Calculated properties

With r²SCAN, we obtain for Ru/amorphous ZrO2 (remark: a learned potential made the glass) a vacuum work function of the separated metal slab of 4.56 eV and a work of separation with slabs frozen at the interface geometry of 2.04 J/m^2.